With rev-vdW-DF2, we obtain for the dissociation of adsorbed CH₃N(CH₂)CH₃ into adsorbed N(CH₃)₂ and CH₂ on the Al-terminated Al₃Ta(110) surface (remark: not checked against measurements) a reaction energy (each species adsorbed separately) of -0.35 eV.
With ωB97X-D3(BJ), we obtain for the transition state of the gas-phase reaction Si(CH3)2(N(CH3)2)2 + HOSiH2OSiH2OH → Si(CH3)2(N(CH3)2)(OSiH2OSiH2OH) + HN(CH3)2 (singlet path; second reactant: a molecular model of a pair of neighbouring silanols; surface modeled: silica) a Si-N distance (breaking bond) of 1.94 Å, a Si-N Mayer bond order (breaking bond) of 0.71, a H-O distance (breaking bond) of 1.77 Å, a H-O Mayer bond order (breaking bond) of 0.08, a Si-O distance (forming bond) of 2.23 Å and a Si-O Mayer bond order (forming bond) of 0.32.
With ωB97M-V//ωB97X-D3(BJ), we obtain for the gas-phase dissociation TiCl(OEt)⁺ → Ti(OEt) + Cl⁺ (remark: not checked against measurements; a ground state's spin is unsure) a dissociation energy at 0 K of 11.22 eV.
With RPBE//r2SCAN+rVV10, we obtain for the removal of one surface atom as H2O(g) on rearranged form of fluorinated rutile TiO2(110), with terminal F and bridging F, after adsorbing 3.5 HF per nm² (1.15 nm² cell) (remark: not checked against measurements; a rebuilt layer, which a real surface needn't reach; an upper bound; sensitive to the slab's thickness) a removal energy (at the easiest site found, with any ligands taken from the surface) of 0.51 eV.
With RPBE, we obtain for Mo at the fcc Ir Σ5 (310)[001] symmetric tilt GB (one solute atom per 0.94 nm²) (remark: only its sign in r2SCAN was checked against measurements) a Rice-Wang change in the work of separation per solute atom (negative if embrittling) (solute at its most stable site on either fracture surface) of 0.01 eV.
With DFT-r2SCAN, we obtain for the (111) surface of TaC (Fm-3m) (15.5 Å slab, with a stepped cut in a cell of 6.31 × 6.31 Å at 60°, on one of the slab's two faces, for the C atom 0.95 Å below the outermost atom) a Bader charge of -1.61 e and a shortest C-Ta distance of 1.977 Å.
With r2SCAN + Boltzmann transport with a constant mean free path, we obtain for beta-LuAlB₄ (r2SCAN structure, axes c < a < b) (remark: this method missed its lab check; the bands' parts of the mean Hall coefficient nearly cancel, so unequal scattering could change even its sign; so anisotropic that a polycrystal's value can lie far from the mean) an ordinary weak-field Hall coefficient at 295 K (negative if electron-like) (field along a) of -4.20 ×10⁻¹⁰ m³/C, an ordinary weak-field Hall coefficient at 295 K (negative if electron-like) (field along b) of 3.88 ×10⁻¹⁰ m³/C, an ordinary weak-field Hall coefficient at 295 K (negative if electron-like) (field along c) of -3.04 ×10⁻¹⁰ m³/C and an ordinary weak-field Hall coefficient at 295 K (negative if electron-like) (averaged over directions) of -1.12 ×10⁻¹⁰ m³/C.
Calculations on Ge on Si's site next to interstitial O in beta-Si3N4 (P63/m) (charge -1, spin 1/2, about C1 symmetry, nucleus: N with 2 Si at 1.71 to 1.78 Å and 1 Ge at 1.82 Å, 2.17 Å from the atom with the most spin) with r2SCAN on HSE06 geometries (remark: this charge is never the stable one; in a test radical the isotropic part was over 25% off the all-electron value) yield an isotropic ¹⁴N hyperfine coupling a of 13.8 MHz and an axial ¹⁴N hyperfine coupling b (A∥ = a + 2b) of 12.9 MHz.
Calculations on one Au adatom on unsupported pentagonal single-layer PdS₂ with DFT-HSE06 (remark: such sites, shapes and spins missed their lab check) yield a net spin moment (charge +1) of 0.0 μB, a distance from the Au atom to its nearest neighbour, S (charge +1) of 2.25 Å, a height of the Au atom above the sheet's outer atomic plane (charge +1) of 2.07 Å, a Bader charge of the Au atom (charge +1) of 0.28 e, a net spin moment (charge 0) of 1 μB and a distance from the Au atom to its nearest neighbour, S (charge 0) of 2.40 Å.
With PBE0-D3(BJ)//ωB97X-D3(BJ), we obtain for the OH⁻ + TiCl₃ fragmentation channel in DEA to gaseous TiCl₃(OH) (remark: not checked against measurements) a thermochemical threshold energy at 0 K of 2.67 eV.
With rev-vdW-DF2//r2SCAN+rVV10, we obtain for the etch step (*O)SiF3 + HCl(g) → *OH + SiClF3(g) (HCl breaking the last Si-O back bond; once the site has reacted with 1 HF) on silanol-terminated alpha-quartz SiO₂ (0001) surface, 9.7 OH nm⁻², all geminal (1.44 nm² cell) (remark: r2SCAN+rVV10 missed its lab check on barriers) an activation barrier (from the adsorbed state) of 1.60 eV, a transition-state energy (relative to the separated reactants) of 1.34 eV, a reverse barrier (from the adsorbed products) of 1.55 eV and an overall barrier (largest rise from any state to a later one, desorption included) of 1.60 eV.
With r2SCAN+rVV10//rev-vdW-DF2, we obtain for CH₃CHCH(ads) on Co(0001) (remark: the same calculation in rev-vdW-DF2 missed its lab check) a formation energy (against CH4(g) and H2(g)) of 2.56 eV.